{"compound": "zircon-type ZrSiO4", "observed": "static permittivity = 12 (zircon, 293 K)", "method": "BLYP", "low-frequency dielectric constant": 14}